TiTaSn4 (space group I4/mcm), neutral Sn-on-Ti antisite, 24-atom cell by HSEsol => average DOS within approximately ±0.4 eV of the Fermi level 0.433 states/eV per atom
C15 TaCo2 (space group Fd-3m), La substituting for Ta, 1 in 8 by HSE06 hybrid DFT => average DOS within approximately ±0.4 eV of the Fermi level 0.472 states/eV per atom, near-E_F spin polarization -7.17 %, cell spin magnetic moment 33.83 Bohr magnetons, highest spin magnetic moment among all atomic sites 2.215 Bohr magnetons
Ta2Mn3Ni (space group P63/mmc) by r2SCAN meta-GGA => average DOS within approximately ±0.4 eV of the Fermi level 0.871 states/eV per atom
NbW₆Mo (space group Cmmm), Hf at the Nb position (HfNb), on 1 of 4 sublattice sites by vdW-DF2 => average DOS within approximately ±0.4 eV of the Fermi level 0.445 states/eV per atom